Simulation summary

According to AM05, tetragonal TiNbAl2 (space group I-4m2) has a N(E) within ~0.4 eV of EF of 0.663 states/eV per atom.
At the HSE06 level, a neutral vanadium antisite on the Ga site in orthorhombic V2FeGa (space group Ama2) (32-site supercell, all Δμ = 0 relative to the elemental phases) (remark: doubtful: it includes the strain energy of another functional's geometry) shows an E_f of 0.69 eV.
According to GAM, Al substituting for Si in Ti6GaSi (space group P-6m2) (1 in 6) has a N(E) within ~0.4 eV of EF of 0.997 states/eV per atom.
At the HSE06 level, the (110) surface of AgZn4 (space group C2/m) (10.5 Å film) shows an electron work function of 4.23 eV.
At the v2-sregTM level, the (11-20) surface of HgAsP (space group R3m) (5.2 Å film) shows a VBM depth below vacuum of 4.72 eV.
According to PBEsol, orthorhombic Ti2TaSi6 (space group C222) has an incompressibility of 169 GPa.
At the HSE06+D3 level, a 2D slab of trigonal YSiTe3 (space group P-31m) (3L) shows a calculated lowest direct band-gap energy E_dir of 1.716 eV.
At the HSE06 level, Al substituting for In (12-fold site) in Ca3In4Ge2 (space group P31m) (1 in 12) (remark: doubtful: it includes the strain energy of another functional's geometry) shows an energy of substitution of 0.17 eV.
According to PBEsol+D3(BJ), the (010) orthorhombic Ag2GeS2Te surface (space group Imm2) (5.9 Å thick layer) has an electron affinity χ of 4.72 eV.
At the HSE06 level, I replacing S (site 6 of 8) in trigonal ZnS (space group P3m1) (1/24 substitution) (remark: doubtful: it includes the strain energy of another functional's geometry) shows an energy of substitution of 3.16 eV.
At the LDA level, W substituting for Ca in scheelite-type CaMoO4 (space group I41/a) (1 in 4) (remark: doubtful: the moment doesn't fit the electron count, so bands are partly filled on this k-mesh) shows a cell spin magnetic moment of 1.327 μ_B and a highest spin magnetic moment among all atomic sites of 0.415 μ_B.
At the SOGGA level, cubic ordered TiRu2Sn0.75Ge0.25 (space group Pm-3m) (remark: doubtful: it includes the strain energy of another functional's geometry) shows an E_f of -0.64 eV atom⁻¹.
According to r2SCAN, tetragonal Pd2AuCu3 (space group P4/mmm) has a unit cell dimension a of 3.048 Å and a lattice parameter c of 8.798 Å.
According to r²SCAN-L, Cu substituting for Si in La2Ni2GeSi (space group P4mm) (1 in 4) has a N(E) within ~0.4 eV of EF of 0.793 states/eV per atom.
At the LDA level, a neutral Sc antisite on the K site in cubic K2ScRuO6 (space group Fm-3m) (40-site supercell, all Δμ = 0 relative to the elemental phases) (remark: doubtful: it includes the strain energy of another functional's geometry) shows an E_f of -4.42 eV.
At the r²SCAN+SOC level, the (101) tetragonal V5RhPt4 surface (space group P4/mmm) (10.6 Å thick layer) (remark: doubtful: it includes the strain energy of another functional's geometry) shows an E_surf of 2.74 J/m2.